DFT results

With LDA, we obtain for NbMo2 [Fmmm] a density of states within about 0.2 eV of the Fermi energy of 0.527 states/eV per atom and a ⟨vF⟩ of 8.227 10⁵ m/s.